When GeTe (R3m) is measured, the hole mass is 0.3 m_e (2e+20 carriers per cm³, density-of-states). PBE gives alpha-GeTe (+1% isotropic strain within the (0001) plane) a mh* (harmonic average over directions) of 0.223 m₀, a strain energy Es of 1.532 meV/atom and an average of the two in-plane principal stresses (tension taken as positive) of 0.851 GPa.
PBEsol gives ScCu2Si2 (I4/mmm) a theoretical density of 5.305 g/cc, an average nearest-neighbor distance of 2.421 Å, a cell parameter a of 3.777 Å, a unit cell dimension c of 10.01 Å and a mean bond length between the Cu site and its 4 nearest neighbours of 2.333 Å.
PET-OMAD-S (machine-learned potential) gives cubic AlAg2Y (Fm-3m, No. 225) a Hill-averaged shear modulus GH of 16.58 GPa, a Young's modulus (Voigt–Reuss–Hill average) of 46.75 GPa, a C11 of 103.5 GPa, a C12 of 78.11 GPa, a C44 of 19.84 GPa and a ν (Hill average) of 0.410.
r2SCAN gives ScAuGe (P63mc) (-3% biaxial strain in the (0001) plane) a strain energy Es of 30.52 meV/atom and an average of the two in-plane principal stresses (tension taken as positive) of -8.968 GPa.
Experiment gives unstrained SiC (4H, P63mc) a band gap of 3.23 eV (indirect). PBE0@PBE predicts that trigonal SiC (P3m1, No. 156) (-0.75% isotropic strain within the (0001) plane) has a calculated bandgap of 1.94 eV.
LDA gives tetragonal CuRuTi2 (P4/mmm, No. 123) a calculated bandgap of 0.00 eV.
Experimentally, AuBr (phase not stated) has a density of 7.9 g/cm³. PBEsol predicts that orthorhombic AuBr (Cmcm, No. 63) has a theoretical density of 10.51 g/cc, an average nearest-neighbor distance of 2.790 Å, a cell parameter a of 4.055 Å, a b of 11.72 Å, a unit cell dimension c of 3.684 Å and a mean bond length between the Au site and its 9 nearest neighbours of 2.963 Å.
LDA predicts that Al2PAs (P-4m2) has a calculated bandgap of 1.12 eV.